Computed values

r2SCAN+U+rVV10 gives trigonal HfVBr6 (P-31m, No. 162) a net magnetization of 0.0 μB per atom. DFT (r2SCAN) predicts that monoclinic Ca4RhPd (C2/c, No. 15) has a plasma energy ħω_p of 2.88 eV, a square root of the mean-square Fermi velocity of 4.38 ×10⁵ m/s, an interconnect figure of merit ρλ of 27.3 ×10⁻¹⁶ Ω m², a minimum plasma energy ħω_p of 2.38 eV, a plasma frequency along the direction where it is highest of 3.55 eV and a best-axis ρλ of 19.1 ×10⁻¹⁶ Ω m². hybrid DFT (HSE06) predicts that trigonal CdSiTeO6 (P-31c, No. 163) has a calculated VBM–CBM gap of 4.4 eV. r2SCAN+rVV10 shifted to the HSE06 gap predicts that triclinic C15H13NO2 (P-1, No. 2) has a RI (long-wavelength limit) of 2.09, a clamped-ion dielectric permittivity ε(∞) of 4.35, an index of refraction n for 589 nm light of 2.60, a Δn (long-wavelength limit) of 1.068, a birefringence Δn at 589 nm of 2.045 and an E_onset (direct absorption, α = 1/μm) of 2.29 eV. r2SCAN+U+rVV10 gives InCrSnCl6 (P312) a size of the Cr NMR quadrupolar coupling CQ of 0.404 MHz, a maximum chromium nuclear quadrupole resonance (NQR) frequency of 0.202 MHz, a Vzz at the Sn nucleus of 3.88 ×10²¹ V/m², an asymmetry parameter of the electric field gradient at Sn of 0.02, a Vzz at the Cl nucleus of -9.92 ×10²¹ V/m² and an asymmetry parameter of the electric field gradient at Cl of 0.99. DFT (r2SCAN) predicts that rhombohedral MgTi2Pt4Zn (R-3m, No. 166) has a DOS at the Fermi level of 0.63 per eV per atom. DFT (r2SCAN) gives Y2ZnGa (P4/mmm) a ħω_p (intraband, unscreened) of 3.77 eV, a minimum unscreened plasma energy over polarizations of 3.39 eV, a lowest volume plasmon energy Ep of 13.35 eV, a plasmonic quality factor −ε1/ε2 at 633 nm of 0.05, a solar-weighted absorptance of an optically thick sample of 44 % and a daylight transmittance of a 10 nm film of 21 %. r2SCAN+U predicts that monoclinic Mo4O11 (Cc, No. 9) has a CBM effective mass of 1.90 m_e.